Calculated properties

According to PBEsol with the coupling to phonons, CuTiS2 [P63mc, hexagonal] has a linear specific heat coefficient of 8.34 mJ/(mol K²). According to r2SCAN meta-GGA, rubidium bismuth molybdate [Pccm, orthorhombic] has a minimum energy separation to the next conduction band for states near the CBM of 0.00 eV, a minimum VB1–VB2 splitting over states near the VBM of 0.47 eV, an energy separation between the CBM and the opposite-spin conduction band edge of 0.00 eV and a splitting between the spin-up and spin-down valence band maxima of 0.00 eV. According to r2SCAN meta-GGA, ScAl3O6 [Cm] has a net spin moment of 0.00 μB/atom. At the r2SCAN+D4 level, Nb2OCl7 [P-1, triclinic] shows a V/N of 25.2 Å³/atom. According to r2SCAN meta-GGA, TiFeP [Pnma] has a ΔHf of -0.97 eV per atom. At the r2SCAN+rVV10 level, LiSr2CoH6 [Fm-3m, cubic] (no spin) shows a V/N of 10.4 Å³/atom. According to G0W0@r2SCAN (with r2SCAN's spin-orbit coupling added), SrSiH6 [R-3m, rhombohedral] has a computed lowest direct energy gap at the G0W0 level including spin–orbit interaction of 5.17 eV and a computed direct QP gap minus fundamental QP gap (G_0W_0, SOC included) of 0.98 eV. According to r2SCAN+rVV10, LaY2IrI3 [P21/m, monoclinic] has a plasma frequency maximized over polarization directions of 2.05 eV and an ωp,mid/ωp,min of 1.6. According to optB86b-vdW, Ba(IO3)2 [R3] has a net spin moment of 0.00 μB/atom. According to r2SCAN meta-GGA, antifluorite diiridium phosphide has a mass density of 16.16 g cm⁻³, a cohesive energy (E_coh) of 6.35 eV per atom and a total DOS at the Fermi energy of 0.254 per eV per atom. When it is measured, the density is 16.163 g/cm³ (x-ray). According to r2SCAN+rVV10, ZnSe6 [C2, monoclinic] has a V/N of 24.3 Å³/atom. At the RPBE level, K2Nb2Si3O12 [P213, cubic] (compare: mixture) shows an Eg (RPBE) of 3.33 eV. According to r2SCAN+rVV10, Ba2SnBi2 [Immm, orthorhombic] has a total solar absorptance of a smooth, flat surface of 53 %, a plasmonic figure of merit −ε′/ε″ at 555 nm of 0.00, a reflectance at 555 nm of 49 %, a daylight transmittance at a film thickness of 10 nm of 31 %, a reflectivity difference ΔR between polarisations at λ = 555 nm of 35 points and a plasma frequency anisotropy ωp,mid/ωp,max along the principal axes of 0.64. At the r2SCAN, for the best-conducting or the mean polarisation level, Ag2I3Br4 [R-3m, rhombohedral] shows a lowest plasmon resonance energy (max-conductivity or avg. polarization) of 1.14 eV. According to r2SCAN meta-GGA, BaLaAgCl6 [P-6, hexagonal] has a net spin moment of 0.00 μB/atom. According to r2SCAN+rVV10, TlYSe2 [R3m] has a V/N of 28.7 Å³/atom. At the PBEsol with the coupling to phonons level, Lu3Al [Pm-3m, cubic] shows a linear specific heat coefficient of 10.06 mJ/(mol K²). At the rev-vdW-DF2 level, Tl2BrF [I4/mcm, tetragonal] shows a net spin moment of 0.00 μB/atom. At the r2SCAN meta-GGA level, Th3RuBe2Al3 [P-62m] shows a mass density of 8.24 g cm⁻³, a decomposition energy (negative if stable) of 64 meV per atom, a cohesive energy (E_coh) of 5.10 eV per atom and a total DOS at the Fermi energy of 0.78 per eV per atom. At the r2SCAN, from the optical spectrum level, Sc2SnC [P63/mmc, hexagonal] shows a conduction-electron plasma energy of 4.72 eV. According to r2SCAN meta-GGA, Hf2InB [P63/mmc] has a ΔHf of -0.51 eV per atom. At the r2SCAN+rVV10 level, LuScW2N6 [Pc, monoclinic] shows a net spin moment of 0.00 μB/atom. According to HSE06 hybrid DFT, thallium tungstate [P-3m1, trigonal] has a net spin moment of 0.00 μB/atom. At the r2SCAN+D4 level, Zn2MoO4Br2 [C2, monoclinic] shows a computed band gap Eg of 4.10 eV. According to r2SCAN meta-GGA, CaCd2P2 [P-3m1, trigonal] has an electron density-of-states effective mass of 0.18 m_0, a m*e along the lightest axis of 0.15 m_0, a m*e along the heaviest axis of 0.39 m_0, a CB to CB+1 separation ΔE at the CBM k-point of 0.14 eV, a hole density-of-states effective mass of 0.92 m_0 and a lowest hole effective mass in any crystal direction of 0.45 m_0. According to the Bethe-Salpeter equation (on r2SCAN's bands, from G0W0's gap), K2Al2Sb2O7 [P-3m1] (gap: G0W0) has a computed E_opt (lowest bright exciton, QP gap from G0W0) of 4.89 eV. According to r2SCAN meta-GGA, tetragonal tungsten trioxide [P4/ncc, tetragonal] (remark: without LO-TO splitting) has a highest-frequency Γ mode without LO–TO splitting of 1077 cm-1. According to HSE06 hybrid DFT, potassium tetracyanopalladate(II) [C2/m, monoclinic] (remark: without LO-TO splitting) has a highest-frequency Γ mode without LO–TO splitting of 2264 cm-1. According to HSE06 hybrid DFT, BGGSe [P1, triclinic] has a computed minimum direct band gap of 2.86 eV. When BaGa2GeSe6 (trigonal, R3) is measured, the band gap is 2.22 eV. According to r2SCAN, for the best-conducting or the mean polarisation, L12 YPt3 [Pm-3m] has a lowest plasmon resonance energy (max-conductivity or avg. polarization) of 12.98 eV. At the r2SCAN meta-GGA level, KB5C [Pmc21, orthorhombic] shows a V/N of 10.0 Å³/atom. According to HSE06 hybrid DFT, K3MoO3(PO4) [C2/m, monoclinic] has a computed band gap Eg of 4.90 eV.